DFT results

With ωB97M-V//ωB97X-D3(BJ), we obtain for the gas-phase dissociative ionization e⁻ + Ru(acac) → Ru + acac⁺ (rearranged) + 2 e⁻ (acac: acetylacetonato) (remark: not checked against measurements; a ground state's spin is unsure; an atom's spin-orbit lowering may be too small) a thermodynamic threshold energy at 0 K of 11.75 eV.